Calculated properties

Q: What does RPBE on rescaled r²SCAN geometries give for cleavage through a sheet of Te on Rh sites in the (111) plane of Rh (Fm-3m) (4.0 Te per nm² or 1 per 4 primitive cells of the plane, neutral cell, cut between atomic planes 2.19 Å apart) (remark: the same calculation in r2SCAN missed its lab check)?
A: The change in the relaxed work of separation per Te atom (its segregation energy from the crystal to the new surface, negative if it embrittles) is -1.76 eV and the relative change in the relaxed work of separation (from the pure crystal's) is -29.9 %.